[PBE0-D3(BJ)//ωB97X-D3(BJ)] formation of the TaF3⁺/O⁻ ion pair in electron collisions with free TaOF3 molecules (remark: not checked against measurements): thermochemical threshold energy at 0 K = 14.63 eV
[PBE0-D3(BJ)//ωB97X-D3(BJ)] the gas-phase dissociative electron attachment e⁻ + InMe2(SiH3) → InMe2 + SiH3⁻ (remark: not checked against measurements): thermochemical threshold energy at 0 K = 1.28 eV
[ωB97M-V//ωB97X-D3(BJ)] F⁻ production by DEA to gas-phase CFClI2 with CClI2 as the neutral fragment (remark: not checked against measurements): thermochemical threshold energy at 0 K = 1.03 eV
[r2SCAN-D4//ωB97X-D3(BJ)] gas-phase dissociative ionization e⁻ + ZrCp2Me → ZrCpMe + Cp⁺ + 2 e⁻ (remark: not checked against measurements): thermochemical threshold energy at 0 K = 12.66 eV
[ωB97M-V//ωB97X-D3(BJ)] the gas-phase dissociative ionization e⁻ + IrClBr3 → IrClBr2⁺ + Br + 2 e⁻ (remark: not checked against measurements; a ground state's spin is unsure): thermochemical threshold energy at 0 K = 11.05 eV
[r2SCAN-D4//ωB97X-D3(BJ)] F⁻ + As channel in DEA to gaseous AsF (remark: not checked against measurements): thermochemical threshold energy at 0 K = 1.00 eV
[PBE0-D3(BJ)//ωB97X-D3(BJ)] gas-phase DEA channel SnF(OH) + e⁻ → SnF⁻ + OH (remark: not checked against measurements): thermochemical threshold energy at 0 K = 2.85 eV
[CCSD(T)//ωB97X-D3(BJ)] the gas-phase dissociative electron attachment e⁻ + SnH2(NH3) → SnH(NH3) + H⁻ (remark: not checked against measurements): thermochemical threshold energy at 0 K = 2.04 eV
[B2GP-PLYP-D3(BJ)//ωB97X-D3(BJ)] gas-phase electron–CoOCl collision process yielding the CoCl⁺ fragment ion, a neutral O atom and 2 free electrons (remark: not checked against measurements): thermochemical threshold energy at 0 K = 13.09 eV
[PBE0-D3(BJ)//ωB97X-D3(BJ)] electron-impact polar dissociation of WF gas to F⁻ + W⁺ (remark: not checked against measurements; includes a large, rough spin-orbit shift): thermochemical threshold energy at 0 K = 9.85 eV
[CCSD(T)//ωB97X-D3(BJ)] dissociative electron capture by gaseous PF2Cl to give PF2⁻ and atomic chlorine (remark: not checked against measurements): thermochemical threshold energy at 0 K = 2.92 eV
[ωB97M-V//ωB97X-D3(BJ)] Cl⁻ production by DEA to gas-phase Si(SiH3)Cl2 with Si(SiH3)Cl as the neutral fragment (remark: not checked against measurements): thermochemical threshold energy at 0 K = -0.11 eV
[r2SCAN-D4//ωB97X-D3(BJ)] gas-phase dissociative electron attachment e⁻ + SiH3(OPh) → SiH3⁻ + OPh (remark: not checked against measurements): thermochemical threshold energy at 0 K = 2.35 eV
[ωB97M-V//ωB97X-D3(BJ)] gas-phase dissociative ionization e⁻ + YCl3(NHMe2) → YCl2(NHMe2)⁺ + Cl + 2 e⁻ (remark: not checked against measurements): thermochemical threshold energy at 0 K = 11.15 eV
[PBE0-D3(BJ)//ωB97X-D3(BJ)] dissociative electron capture by gaseous CoF2Cl to give CoFCl⁻ and atomic fluorine (remark: not checked against measurements): thermochemical threshold energy at 0 K = 0.83 eV
[ωB97M-V//ωB97X-D3(BJ)] the gas-phase dissociative electron attachment e⁻ + TiF4(PMe3) → TiF4⁻ + PMe3 (remark: not checked against measurements): thermochemical threshold energy at 0 K = -1.12 eV
[B2GP-PLYP-D3(BJ)//ωB97X-D3(BJ)] formation of the MoClBr2⁺/Cl⁻ ion pair in electron collisions with free MoCl2Br2 molecules (remark: not checked against measurements): thermochemical threshold energy at 0 K = 8.63 eV
[ωB97M-V//ωB97X-D3(BJ)] gas-phase DEA channel SiOF(OH) + e⁻ → SiOF⁻ + OH (remark: not checked against measurements): thermochemical threshold energy at 0 K = 2.32 eV
[B2GP-PLYP-D3(BJ)//ωB97X-D3(BJ)] dissociative electron ionisation of isolated SnF(NH2) (products: SnF, NH2⁺, 2 e⁻) (remark: not checked against measurements): thermochemical threshold energy at 0 K = 14.42 eV
[PBE0-D3(BJ)//ωB97X-D3(BJ)] gas-phase dissociative ionization e⁻ + HfEt(NMe2) → Hf(NMe2) + C2H5⁺ + 2 e⁻ (remark: not checked against measurements; the spin-orbit correction may lower a closed shell slightly too much): thermochemical threshold energy at 0 K = 10.88 eV
[ωB97M-V//ωB97X-D3(BJ)] formation of the TaH2F2⁺/F⁻ ion pair in electron collisions with free TaH2F3 molecules (remark: not checked against measurements): thermochemical threshold energy at 0 K = 10.46 eV
[ωB97M-V//ωB97X-D3(BJ)] gas-phase ion-pair formation e⁻ + MnMe2 → MnMe⁺ + CH3⁻ + e⁻ (remark: not checked against measurements): thermochemical threshold energy at 0 K = 9.37 eV
[PBE0-D3(BJ)//ωB97X-D3(BJ)] the gas-phase dissociative electron attachment e⁻ + OPh → Ph + O⁻, parent molecule: phenoxyl radical (remark: not checked against measurements): thermochemical threshold energy at 0 K = 4.07 eV
[PBE0-D3(BJ)//ωB97X-D3(BJ)] gas-phase ion-pair formation e⁻ + SnH3Me → SnH2Me⁺ + H⁻ + e⁻ (remark: not checked against measurements): thermochemical threshold energy at 0 K = 9.64 eV